DFT results

According to HSE06 on r2SCAN geometries, a Ga atom (bonded to 4 O; 3.48 Å from the defect) at interstitial H (charge -1; as a hydroxyl; nearest metals Ga at 2.6 Å, Ga at 2.6 Å, Zn at 3.1 Å, Zn at 3.1 Å and Zn at 3.2 Å) in non-crystalline InGaZnO4 formed by cooling at 3 kelvin per picosecond (remark: such values missed their lab check; a learned potential made the glass; metals trap two of the electrons, and in HSE06 such forms are almost never as stable as charge +1; includes a lasting rearrangement of the glass) has a ⁷¹Ga quadrupole coupling constant (C_Q) of 18.5 MHz.